[DFT-PBEsol] CuBiO2 (space group #12): hole conductivity effective mass (directional harmonic mean) = 1.712 m_0, Hill-averaged shear modulus GH = 17.18 GPa, isotropic Young's modulus in the Voigt–Reuss–Hill (VRH) scheme = 47.27 GPa, Voigt-Reuss-Hill Poisson ratio ν_VRH = 0.376, polycrystalline longitudinal elastic wave velocity vl = 3.389 km/s, transverse elastic wave velocity in the polycrystal = 1.513 km/s
[DFT-r2SCAN] MgZn2Hg2S3Se2 (space group #5): hole conductivity effective mass (directional harmonic mean) = 0.322 m_0, mixing energy relative to MgZn4S3Se2 and MgHg4S3Se2 in the I-4m2 structure = 3.020 meV/atom
[r²SCAN+D3(BJ)-ATM] CuC4N2H4Cl2 (space group C2/m) (remark: doubtful): hole conductivity effective mass (directional harmonic mean) = 1.896 m_0
[DFT-r2SCAN] Ga5P4Sb (space group #82): hole conductivity effective mass (directional harmonic mean) = 0.202 m_0
[mTASK] MgAg2SiTeS3 (space group Cm): hole conductivity effective mass (directional harmonic mean) = 0.863 m_0
[DFT-r2SCAN] CsIF6 (space group #148) (remark: doubtful): hole conductivity effective mass (directional harmonic mean) = 4.489 m_0
[DFT-HSE06] InAl2NP2 (space group #44) (remark: doubtful): hole conductivity effective mass (directional harmonic mean) = 0.533 m_0
[DFT-r2SCAN] InAl3As3Sb (space group #156): hole conductivity effective mass (directional harmonic mean) = 0.247 m_0
[DFT-PBEsol] InGa3AlP5 (space group Cm): hole conductivity effective mass (directional harmonic mean) = 0.386 m_0, Hill-averaged shear modulus GH = 46.20 GPa, isotropic Young's modulus in the Voigt–Reuss–Hill (VRH) scheme = 116.5 GPa, Voigt-Reuss-Hill Poisson ratio ν_VRH = 0.260, empirical Vickers hardness estimate = 6.976 GPa
[DFT-r2SCAN] Mg6Zn2SeS5Te2 (space group #42): hole conductivity effective mass (directional harmonic mean) = 0.628 m_0, mixing energy relative to Mg3ZnSe3Te and Mg3ZnS3Te in the Pmm2 structure = 5.093 meV/atom
[r²SCAN+D3(BJ)] NaLi2Sc6Nb3N12 (space group #42): hole conductivity effective mass (directional harmonic mean) = 1.196 m_0, highest Γ-point phonon frequency of the simulation cell = 783.9 cm-1, mixing energy relative to LiSc2NbN4 and NaSc2NbN4 in the Fmm2 structure = -0.252 meV/atom
[r²SCAN+D3(BJ)] NaH3O2 (space group #61) (remark: doubtful): hole conductivity effective mass (directional harmonic mean) = 6.756 m_0
[DFT-PBEsol] Cd4Zn6TeS3Se6 (space group #6): hole conductivity effective mass (directional harmonic mean) = 0.237 m_0, mixing energy relative to Cd2Zn3S2Se3 and Cd2Zn3Te2Se3 in the R3m structure = -7.165 meV/atom
[vdW-DF3-opt1] BaSrTa2N2O4 (space group #8): hole conductivity effective mass (directional harmonic mean) = 0.367 m_0
[rVV10] HBiSe2O6 (space group #9), two-dimensional structure, layer count 3 (remark: doubtful): hole conductivity effective mass (directional harmonic mean) = 2.852 m_0
[MVS] IrBiS (space group Pca21): hole conductivity effective mass (directional harmonic mean) = 0.434 m_0
[r²SCAN+D3(BJ)] Bi2Sb4SeTe8 (space group Cm): hole conductivity effective mass (directional harmonic mean) = 0.166 m_0
[r²SCAN+rVV10] Ba2CoB2O6 (space group #12) (remark: not the ground state; doubtful): hole conductivity effective mass (directional harmonic mean) = 5.668 m_0
[r²SCAN+rVV10] Cu4CoSnSiS7 (space group #1) (remark: not the ground state): hole conductivity effective mass (directional harmonic mean) = 0.409 m_0, highest spin magnetic moment among all atomic sites = 2.291 μB
[DFT-r2SCAN] BaCa2MgSnSiO8 (space group P3) (remark: doubtful): hole conductivity effective mass (directional harmonic mean) = 2.740 m_0
[DFT-PBEsol] Cd3Hg2S5 (space group Imm2) (remark: doubtful: the gap is so narrow that the bands may be inverted): hole conductivity effective mass (directional harmonic mean) = 0.124 m_0
[HSE06+D3(BJ)] As3SeS2Cl3 (space group R3): hole conductivity effective mass (directional harmonic mean) = 0.901 m_0, highest Γ-point phonon frequency of the simulation cell = 346.9 cm-1, mixing energy relative to AsSeCl and AsSCl in the P3m1 structure = 0.525 meV/atom
[DFT (LDA)] Li2SiSe3 (space group #36) (remark: doubtful): hole conductivity effective mass (directional harmonic mean) = 0.502 m_0
[DFT-PBEsol] RbKSr2Bi2 (space group #99) (remark: doubtful): hole conductivity effective mass (directional harmonic mean) = 0.765 m_0